r2SCAN meta-GGA run on PbF2 (space group Fm-3m) finished: shear modulus of elasticity = 24.7 GPa, Young's modulus = 66.9 GPa, Poisson coefficient = 0.36, ρ_calc = 7.84 g/cc, bulk modulus (K) = 77.3 GPa, A^U = 0.03 [observed: shear modulus = 22.43 GPa (fluorite, 298 K, Hill average of single-crystal elastic constants, resonance), Young's modulus = 60.6 GPa (β), Poisson's ratio = 0.333 (fluorite, single crystal, 300 K, Hill average of single-crystal constants, ultrasonic pulse), density = 7.79 g/cm³ (fluorite, 300 K, X-ray density), bulk modulus = 60.7 GPa (β)]
r2SCAN+rVV10 shifted to the HSE06 gap run on Cs₂TcI₄Br₂ (space group C2/m, #12) finished: index of refraction at 28° to the a-axis for a wavelength of 589 nm = 2.41, index of refraction at 589 nm for light polarized 44° from the c-axis = 2.69, refractive index n along [010] at λ = 589 nm = 3.34
r2SCAN+U+rVV10 run on BaV₂Cl₆ (space group P-31m, #162) finished: width of the fully spin-polarized energy window below the VBM = 2.58 eV, absolute difference between majority- and minority-spin CBM energies = 0.55 eV
r2SCAN meta-GGA run on Co3RuSb8 (space group P2/m) finished: occupation n_5p per Sb atom = 3.3, DOS-weighted average of E − EF over occupied Sb 5p states = -3.35 eV
r2SCAN meta-GGA run on Zr₄MnZn₃ (space group P4/mmm, #123) finished: zirconium 4d density of states at the Fermi energy per eV per zirconium atom = 0.65, manganese 3d density of states at the Fermi energy per eV per manganese atom = 0.87, zinc 3d density of states at the Fermi energy per eV per zinc atom = 0.008
r2SCAN+rVV10 run on Rb2TlNpSe4 (space group P2/m), 237Np Mössbauer spectrum finished: neptunium isomer shift referenced to NpAl₂ = 6 mm/s
HSE06 hybrid DFT run on Rb3Dy2HoS6 (space group C2/m) (remark: 4f levels left out) finished: calculated smallest valence-to-conduction band separation at the same k-point = 3.62 eV
r2SCAN meta-GGA run on Sc₅SiSe₅ (space group C2/m, #12) finished: L* = 63, a* (CIELAB colour) = -1, b* = -2, C* (CIELAB color) = 2
r2SCAN meta-GGA run on MgCu₅Au₆ (space group Immm, #71) finished: imaginary part of the interband dielectric function at 3 eV = 8.8, imaginary part of the interband dielectric function at 5 eV = 4.6
r2SCAN+SOC run on C16H12O2S (space group P-1) finished: r²SCAN energy gap with spin-orbit interaction = 2.82 eV
r2SCAN+rVV10 shifted to the HSE06 gap run on CsPaBr4 (space group C2/m) finished: calculated absorption onset energy minus bandgap = 0.88 eV, energy at which direct absorption first reaches 10 per micrometre = 3.41 eV, 589 nm absorption coefficient due to k-conserving transitions = 1.7 per μm, photovoltaic efficiency limit of a 0.5 μm film from direct optical transitions = 5.5 %
r2SCAN meta-GGA run on MgNi₃Rh₃P₄ (space group P-6m2, #187) finished: L* = 75, a* (CIELAB colour) = -1, b* = 1, C* (CIELAB color) = 1